[LAK] ordered Ta0.375Nb0.625N in P-6m2: electronic DOS in a window of about ±0.4 eV centered on the Fermi energy = 0.171 states/eV per atom